DFT results

According to MACE-MPA-0 (machine-learned potential), NbScC2 [No. 166] (-0.5% biaxial strain in the (0001) plane) has a cell volume per atom of 12 Å^3/atom.

According to PBE, ordered Ga0.5Al0.5P [No. 31] has a cell volume per atom of 21 Å^3/atom.

At the PBEsol level, VO2F [No. 123] (on the lattice of NbO2F) shows a DOS within ~0.2 eV of E_F of 0.351 states/eV per atom, an average band velocity magnitude at E_F of 2.810 10⁵ m/s and a highest spin moment of any atom of 0.162 μB.

According to PBE, ZrSiO4 [P321] has an electron effective mass m* of 0.72 m₀.

At the PBE level, NiPtSi2 [No. 31] (-1.5% uniaxial strain along [010]) shows a cell volume per atom of 14 Å^3/atom.

At the PBEsol level, Na2O [Fm-3m] (+1.6% biaxial strain in the (110) plane) shows a lowest optical phonon frequency at Γ (imaginary shown as negative) of 226.5 cm-1, a mean high-frequency relative permittivity of 3.278 and a long-wavelength index of refraction (isotropic average) of 1.810.

At the PBEsol level, Ni3Fe2Mn [No. 47] (-3.6% biaxial strain in the (100) plane) shows a DOS within ~0.2 eV of E_F of 1.090 states/eV per atom, a near-E_F spin polarization of 22.43 %, a highest spin moment of any atom of 2.315 μB and a mean in-plane stress (negative in compression) of -17.85 GPa.

According to PBE, NiFe2Zr2Si4 [No. 64] has a highest spin moment of any atom of 0.740 μB.